Computed values

Q: What does hybrid DFT (HSE06) give for a neutral P self-interstitial (P_{i}) in In5GaP5As in Pmm2, #25 (24-atom cell, from the pure elements) (remark: doubtful: it includes the strain energy of another functional's geometry)?
A: The defect formation energy is 3.16 eV.

Q: What does rVV10 give for an Au-on-Ga substitution (Au_{Ga}) in β-GaSe in P63/mmc, #194 (1 in 16) (remark: doubtful)?
A: The substitution energy is 1.77 eV.

Task: estimate the optB88-vdW result for a neutral vacancy on the As sublattice (V_{As}) in K3Au3As2 in R-3m, #166 (32-atom cell, from the pure elements) (remark: doubtful: it includes the strain energy of another functional's geometry).
Answer: defect formation energy 2.16 eV

Q: What does DFT (LDA) give for a W-on-Ni substitution (W_{Ni}) in NiAl2O4 in I41/amd, #141 (1 in 4)?
A: The density of states within about 0.4 eV of the Fermi level is 0.568 states/eV per atom, the spin polarisation near the Fermi level is -66.05 %, the net spin moment of the cell is 4.028 μB and the largest spin moment on one atom is 1.249 μB.

Task: estimate the MEAM (force field) result for Mn4FeNi15 in P4/mmm, #123.
Answer: elastic constant C44 96.19 GPa and Poisson's ratio (Hill average) 0.315

Task: estimate the hybrid DFT (HSE06) result for the (010) surface of Ba2CN2Br2 in C2/m (6.9 Å film).
Answer: theoretical smallest direct gap 3.858 eV

Task: estimate the HSE06+D3(BJ) result for a sheet of SnZnSe2 in P63mc (2 layers) (remark: doubtful).
Answer: electron affinity 5.61 eV

Task: estimate the MN12-L result for an Ag-on-Cu substitution (Ag_{Cu}) in TiNi4Cu in F-43m, #216 (1 in 4).
Answer: density of states within about 0.4 eV of the Fermi level 0.635 states/eV per atom

Q: What does DFT (r2SCAN) give for a neutral vacancy on the Ni sublattice (V_{Ni}) (next to 2 Au, 3 Bi, 3 In and 6 Ni) in Ni3AuInBi in P3m1, #156 (36-atom cell, from the pure elements)?
A: The defect formation energy is -0.63 eV.

Task: estimate the hybrid DFT (HSE06) result for ordered Zr2.5Ti0.5GaC in Amm2, #38.
Answer: density of states within about 0.4 eV of the Fermi level 0.502 states/eV per atom and energy of mixing from Ti3GaC and Zr3GaC in the Cmcm structure 26.79 meV/atom

Task: estimate the hybrid DFT (HSE06) result for ordered CsRbTe0.25Se0.75 in I4mm, #107 (remark: doubtful: it includes the strain energy of another functional's geometry).
Answer: energy of mixing from CsRbTe and CsRbSe in the P4/nmm structure 5.444 meV/atom

Q: What does DFT (PBEsol) give for V3Ru5 in Pbam, #55?
A: The density of states within about 0.4 eV of the Fermi level is 0.603 states/eV per atom.